Calculated properties

Compound	Symmetry	Case	Method	Remark	Result
hexagonal GaN	-	(Be_Ga–V_Ga) defect complex, net magnetization 2 μB (q = +2), 1 μB (q = +1)	r²SCAN	the same atoms are lower as another defect; such energies were too low in their lab check	vertical emission energy if radiative (electron capture at charge +2) 1.71 eV; vertical photoionization energy (hole release from charge +2) 0.65 eV
zinc-blende GaAs	-	(Se_As–V_As) defect complex, net magnetization 0 μB (q = 0), 1 μB (q = -1)	HSE	one charge is never the lowest (negative U); the same atoms are lower as another defect; it has rearranged away from the named sites; one vibration describes it poorly; such values missed their lab check	Huang Rhys factor (charge 0, from the geometry of charge -1) 53; effective phonon energy (charge 0, along the 0/-1 configuration coordinate) 11 meV; Huang Rhys factor (charge -1, from the geometry of charge 0) 81; effective phonon energy (charge -1, along the 0/-1 configuration coordinate) 9 meV; emission width at 0 K (hole capture at charge -1) 0.07 eV
amorphous SiO2 with 4.1 OH per nm²	-	band of the rock of CH2 bonded to C and N (mixed with the rock of CH3 bonded to C; rock of CH3 bonded to N; the higher in wavenumber of 2 such; one mode per cell) at the reacting site before the step O-H* + (O)2Hf(NEtMe)2* → (O)3Hf(NEtMe)* + HNEtMe (earlier: Hf(NEtMe)4 binds at O-H and loses NEtMe as HNEtMe, then the grafted group loses NEtMe as HNEtMe to another O-H), 1.5 nm² cell	r2SCAN+rVV10	one small patch, and a learned potential made the glass	share of the named motion in the band 29 %
α-quartz GeO2	-	(V_O–H_i) defect complex, charge -1, C2 symmetry, local vibrational mode: the 2nd highest of 4, a bend or wag of H across its bond to O	RPBE at r2SCAN's lattice	the structure may be metastable in r2SCAN	harmonic wavenumber 1045 cm-1
the aqueous reaction H2O2 + Si(OH)3(OSc(OH)2(H2O)) → Sc(OH)2(OOH)(H2O) + Si(OH)4	-	undissociated molecules at 1 mol/L in pure water, no explicit solvent	PBE0-D3(BJ)/SMD//B3LYP-D4	checked against only a few measurements	Gibbs energy of reaction at 25 °C 8.5 kJ/mol
N3 Nb4	I4/mmm, tetragonal	Ca diffusion by exchange with a vacancy, occupying the Nb lattice site, associated with a missing Nb atom	r²SCAN	-	Bader charge of Ca (in the lowest state) 1.29 e; magnetic moment of Ca (in the lowest state) 0 μB; relaxation volume (in the lowest state) 1.7 Å³; shortest Ca-N distance (in the lowest state) 2.28 Å
N1 W2	I4_1/amd, tetragonal	Ca_W defect	PBEsol on r2SCAN geometries	not checked against measurements; the host's order may not be its lowest	solution energy (against bulk Ca and bulk W) -0.57 eV
pristine TiN(100)	-	surface N atom (bonded to 5 Ti, and to W of the adsorbate; level with the adsorbate-free surface's top heavy atom) beside reacted WCl6 (split into Cl4W (on N and Ti) and 2 × Cl (on Ti)), at a coverage of 0.86/nm²	r2SCAN ΔSCF on r2SCAN+rVV10 geometries	its lab check passed, but had no case like this; other products may be lower	core-level N 1s binding energy (from the Fermi level, calibrated to one measured line) 397.93 eV; core-level N 1s binding-energy shift (relative to the substrate's own line) 0.71 eV; initial-state part of the N 1s shift (relative to the substrate's own line) 0.68 eV; final-state (screening) part of the N 1s shift (relative to the substrate's own line) 0.03 eV
the reaction Ru(chd)(CO)3* → Ru(CO)3* + chd* on Ru(0001) precovered with 3.8 CO per nm²	-	1.59 nm² cell, chd: 1,3-cyclohexadiene	harmonic transition-state theory on r2SCAN+rVV10//rev-vdW-DF2	the same calculation in rev-vdW-DF2 missed its lab check on clean surfaces' barriers; only an estimate, as no saddle converged; may be too fast, as any rise to the separated fragments isn't counted	log10 of the forward rate constant in s⁻¹ (200 °C) -3.4; log10 of the forward rate constant in s⁻¹ (300 °C) -0.4; log10 of the forward rate constant in s⁻¹ (400 °C) 1.7; log10 of the reaction probability per collision from the gas (300 °C, if the layer doesn't block it) 0.0
vacancy-compensated Mg-doped Hf0.25Zr0.75O2 (monoclinic, P21/c) with 3.12% Mg on cation sites and 1.56% vacancies on O sites	-	unstressed, disorder represented by a single Zr24Hf7MgO63 quasirandom cell	r2SCAN+rVV10	-	density 6.660 g/cm³; effective polar phonon frequency 348 cm-1
Al1 Ga1 Sb2	P-4m2, tetragonal	Cl_Sb defect, atomically ordered alloy, each species in equilibrium with its pure elemental phase	r2SCAN+rVV10 with HSE06 band edges	not checked against measurements	formation energy with Fermi level in mid gap 0.34 eV; most stable charge with Fermi level in mid gap 2 e
V_O near the interfaces of a HfO2/SiO2 bilayer on Si(110)	-	at 0.3 Å from interface 2 into a-SiO2 (first a-SiO2/HfO2 interface), site bonded to 1 Hf plus 1 Si	r²SCAN	one site in one model; a metastable level in HSE06; includes a wider rearrangement of the stack; the same calculation in HSE06 missed its lab check	transition level above valence band of Si (+1/0) 0.11 eV
the reaction CuCl* → Cu* + Cl* on Al-terminated θ-CuAl2(001) precovered with 19.2 H per nm²	-	1.46 nm² cell	optB88-vdW//rev-vdW-DF2	the same calculation in rev-vdW-DF2 missed its lab check on clean surfaces' barriers; the barrier may be too high, as the path starts above the reactants' lowest state; the saddle has no imaginary mode on a rigid slab; the surface itself rearranges; the layer rearranges into a higher form than its reference, and a lower one may exist; the saddle is mainly another motion than the bond's breaking	activation barrier from the adsorbed reactant 0.63 eV; energy of the transition state relative to the gas-phase reactant -2.98 eV
pre-reaction complex of the gas-phase protolysis NbCl5 + CH3C(O)OH → Nb(CH3C(O)O)Cl4 + HCl	-	spin singlet	ωB97X-D3(BJ)	-	entropy at 298 K and 1 bar relative to the separated reactants -160.2 J/(mol K); total Hirshfeld charge on the first reactant's atoms -0.19 e
thermal ALD of NiSi on Ni/Si-terminated NiSi(010) (axes b < a < c) from NiCp(NO), then SiH4, then H2	-	doses: 10 Pa for 2 s then 100 Pa for 10 s then 100 Pa for 10 s, with 5 s purges	a mean-field microkinetic model on optB88-vdW//rev-vdW-DF2 (worse than guessing on published processes)	this model missed its lab check; growth from the precursor alone may be false; the model has no sink for the precursor's carbon, so any that stays limits growth; saturation is unsure, as dense layers rebuild the surface; no growth of NiSi, with solid Si3N4 favoured; that may be false, as this functional puts deposition too far uphill	net Ni growth per cycle (100 °C) 0.00 atoms/nm²; net Si growth per cycle (100 °C) 0.00 atoms/nm²
amorphous oxide with a metal composition of In:Ga:Zn = 2:1:2	-	O atom (bonded to 1 In, 1 Ga and 2 Zn at 1.91 to 2.33 Å), quenched sample no. 5, free of defects	r2SCAN with semicore states	such values missed their lab check; a learned potential made the glass	quadrupole coupling C_Q of ¹⁷O 1.87 MHz
zinc-blende SiC	-	Au_Si defect, net magnetization 2 μB (q = -1), 1 μB (q = -2)	DD-r2SCAN	the spin is unsure	mass-weighted displacement ΔQ between the charge states (-1/-2) 0.94 amu^½ Å; largest displacement of an atom between the charge states (-1/-2) 0.05 Å
fluorinated wurtzite ZnO(10-10), with 11.9 F per nm²	-	ligand transfer F* + SiF2Cl2 → Cl* + SiF3Cl, which hands Cl to a top Zn atom (originally bonded to 4 F and 1 O), 1.34 nm² cell	transition-state theory on RPBE//r2SCAN+rVV10	r2SCAN+rVV10 missed its lab check on barriers; the surface is metastable, as it has a lower form	log10 of the rate of crossing the barrier in s⁻¹ (from the gas at 1 Torr, per free site, 150 °C) -12.7; log10 of the rate of crossing the barrier in s⁻¹ (from the gas at 1 Torr, per free site, 250 °C) -10.2; log10 of the rate of crossing the barrier in s⁻¹ (from the gas at 1 Torr, per free site, 350 °C) -8.4
clean (001)-oriented C54 TiSi2 surface	-	Cl atom (bonded to Ti of the surface) of reacted WCl5 (split into Cl4W (on Si and Ti) and Cl (on Ti)), at a coverage of 0.64/nm²	RPBE ΔSCF on r2SCAN+rVV10 geometries	not checked against measurements; the thin slab distorts; the surface is metastable, as it has a lower form; other products may be lower	core-level Cl 2p3/2 binding-energy shift (relative to Cl bonded to H in gaseous HCl, after adding the adsorbate-free surface's work function) -5.64 eV
β-ZrF4(100) with one added ZrF4 unit	-	reaction Zr* + F* + Hacnac(g) → Zr(acnac)* + HF(g) (acnac = 4-iminopent-2-en-2-olate) at the added Zr atom (originally bonded to 6 F), 1.54 nm² cell	HSE06-D3(BJ)//r2SCAN+rVV10	not checked against measurements	reaction energy of the ligand's uptake -0.82 eV
fluorinated monoclinic HfO2(-111), with 18.3 F per nm²	-	reaction Hf* + 4 F* + 4 Hhfac(g) → Hf vacancy + Hf(hfac)4(g) + 4 HF(g) at a top Hf atom (originally bonded to 6 F; already out on the surface, 6.3 Å from its lattice site), in a rebuilt form of the surface, 1.31 nm² cell	r2SCAN+rVV10	this method missed its lab check on which materials etch; the surface has many rebuilt forms, and lower ones may exist; the surface is metastable, as it has a lower form	overall reaction energy per atom removed 1.87 eV
wurtzite AlN	-	(Sc_Al–N_i) defect complex, charge +2, spin 1/2, about Cs symmetry, nucleus: Sc with 6 N at 2.00 to 2.34 Å, part of the defect, 2.33 Å from the atom with the most spin	r2SCAN on HSE06 geometries	-	net spin on the atom (in its Voronoi cell) 0.022 electrons
GaF3(01-12) slab with one more GaF3 unit	-	reaction Ga* + 3 F* + SiI4(g) → GaF2I(g) + SiFI3(g) at the added Ga atom (originally bonded to 6 F), A = 2.01 nm² per surface cell	rev-vdW-DF2//r2SCAN+rVV10	r2SCAN+rVV10 missed its lab check on which materials etch	overall reaction energy per atom removed 1.02 eV
surface step NH3* + O* → NH2* + OH* on the (100) face of iridium	-	-	RPBE//rev-vdW-DF2	not checked against measurements	reaction energy (each species adsorbed separately) -0.26 eV
a 3-layer stack of α-In2Se3 (fourfold side down) in AbBcA CaAbC BcCaB stacking	-	sites lettered from the bottom, anions in capitals	r2SCAN+rVV10	rough, as the gap is nearly or fully closed	spacing between the facing atomic planes of layers 1 and 2 (from the bottom) 3.133 Å; spacing between the facing atomic planes of layers 2 and 3 (from the bottom) 3.134 Å
rock-salt CaO with 2 Ba for Ca in 16 formula units	-	one quasi-random cell, stress-free, space group Fmmm, pseudocubic axes a ≤ b ≤ c, single domain at 0 K and fixed strain	GGA-PBEsol	the same calculation in r2SCAN+rVV10 missed its lab check	mean static permittivity 25.6; static permittivity along a 24.2; static permittivity along b 24.2; static permittivity along c 28.5
alpha-Al2O3	R-3c, rhombohedral	(Zn_Al–Zr_Al) defect complex, charge -1, spin 1/2, about C1 symmetry, nucleus: O with 3 Al at 1.81 to 1.94 Å and 1 Zr at 2.10 Å, 2.1 Å from the atom with the most spin	r2SCAN on HSE06 geometries	-	quadrupole coupling eQVzz/h of ¹⁷O 2.25 MHz; net spin on the atom (in its Voronoi cell) 0.065 electrons
intermediate in the gas-phase ligand metathesis W(CH3)F5 + Al(CH3)3 → W(CH3)2F4 + Al(CH3)2F	-	total spin 0, having both the existing and the new bonds	PW6B95-D3(BJ)//ωB97X-D3(BJ)	not checked against measurements	enthalpy at 298 K relative to the separated reactants -93.8 kJ/mol
perovskite modification of NaTaO3	-	single-domain (110) film, -2% biaxial epitaxial strain, Pnma, a_pc ≤ b_pc, at 0 K and constant strain	GGA-PBEsol	the same calculation in r2SCAN+rVV10 missed its lab check; the soft mode is very sensitive to the pseudopotentials	lowest principal static permittivity 63.0; middle principal static permittivity 116; highest principal static permittivity 226
amorphous oxide with a metal composition of In:Ga:Zn = 3:1:1	-	O atom (bonded to 1 In, 1 Ga and 1 Zn; 2.48 Å from the defect) at an O vacancy holding one H (charge +1; as H on metal; the missing O was bonded to 2 In and 2 Zn; nearest metals Zn at 1.5 Å, In at 2.2 Å, In at 2.3 Å, Zn at 2.3 Å and Zn at 3.4 Å)	r²SCAN	not checked against measurements; a learned potential made the glass; without the cell's charged background, about 0.2 eV higher per unit of positive charge; with the core hole its sign may differ	initial-state O 1s binding-energy shift (relative to its element's mean in the defect-free film) -0.13 eV; initial-state O 1s binding-energy shift (relative to the same atom without the defect) -0.13 eV
N1 Nb2	P-31m, trigonal	C_i defect, C on the N site with the host atom pushed off it, p(CH4) = p(H2) = 1 bar, assuming no compound formation	r2SCAN+rVV10 on rescaled r2SCAN geometries	not checked against measurements; the lowest interstitial has a host atom off its site, which may take a high barrier to reach; in the undisturbed crystal it would dissolve less, bind to vacancies more strongly and perhaps move faster; beyond the dilute limit, so only a formal value	log10 of the solubility in C atoms per host atom (100 °C) 2.4; log10 of the solubility in C atoms per host atom (400 °C) 3.7; log10 of the solubility in C atoms per host atom (800 °C) 4.6
the gas-phase oxidative addition Ir(acac)(CO)2 + GeH4 → IrH(GeH3)(acac)(CO)2	-	acac: acetylacetonate	transition-state theory with Eckart tunneling on PW6B95-D3(BJ)//ωB97X-D3(BJ)	the same calculation in ωB97M-V missed its lab check on rates; may be far slower at low pressure	log10 of the rate constant in cm³ molecule⁻¹ s⁻¹ (100 °C, high-pressure limit) -24.1; log10 of the rate constant in cm³ molecule⁻¹ s⁻¹ (200 °C, high-pressure limit) -21.8; log10 of the rate constant in cm³ molecule⁻¹ s⁻¹ (300 °C, high-pressure limit) -20.3; log10 of the rate constant in cm³ molecule⁻¹ s⁻¹ (400 °C, high-pressure limit) -19.2